DFT results

| Crystal | Case | Theory | Remark | Result |
|---|---|---|---|---|
| amorphous InGaZnO₄ quenched at 3 K/ps | O atom (bonded to 3 In and 1 Zn at 1.96 to 2.36 Å), sample 4, generated by quenching, no defect introduced | LAK on r2SCAN geometries | such values missed their lab check; a learned potential made the glass | C_Q(¹⁷O) -2.18 MHz |
| α-cristobalite SiO2(101) with 4.9 single silanols per nm² | etch step (*CH2)(*O)2SiF + H2O(g) → (*O)2SiF(OH) + *CH3 (H2O breaking the Si-C back bond; CH2 in place of one of the site's O neighbours), 1.63 nm² cell | r2SCAN+rVV10 | - | Bader charge of the reacting Si atom at the transition state 3.29 e; Bader charge of the reacting C atom at the transition state -1.40 e; Bader charge of the reacting O atom at the transition state -1.35 e; Bader charge of the reacting H atom at the transition state 0.49 e |